DFT results

ωB97M-V//ωB97X-D3(BJ) gives the gas-phase EI fragmentation pathway BaF2 + e⁻ → BaF + F⁺ + 2e⁻ (remark: not checked against measurements) a thermochemical reaction threshold ΔE(0 K) of 23.53 eV.

r2SCAN-D4//ωB97X-D3(BJ) gives the gas-phase ion-pair formation e⁻ + Si(allyl)Cl3 → Si(allyl)Cl2⁺ + Cl⁻ + e⁻ (remark: not checked against measurements) a thermochemical reaction threshold ΔE(0 K) of 8.14 eV.

ωB97M-V//ωB97X-D3(BJ) gives the gas-phase dissociative ionization e⁻ + SiMe3(vinyl) → SiMe3⁺ + C2H3 + 2 e⁻ (remark: not checked against measurements) a thermochemical reaction threshold ΔE(0 K) of 10.41 eV.

CCSD(T)//ωB97X-D3(BJ) gives the gas-phase dissociative ionization e⁻ + ReO(NMe2) → Re(NMe2) + O⁺ + 2 e⁻ (remark: not checked against measurements; some of this molecule's thresholds have a large triples correction) a thermochemical reaction threshold ΔE(0 K) of 20.43 eV.